First-principles data

PBEsol on HSE06 geometries gives a magnesium dopant on a gallium site adjacent to a phosphorus dopant on a nitrogen site in wurtzite gallium(III) nitride (space group P6_3mc) (charge 0, spin 1/2, about C3v symmetry, nucleus: Ga with 3 N at 1.92 to 1.95 Å and 1 P at 2.23 Å, 2.23 Å from the atom with the most spin, mean of 3 alike) (remark: the sign means little, as η is near 1) a ⁶⁹Ga quadrupolar coupling constant CQ of 9.23 MHz.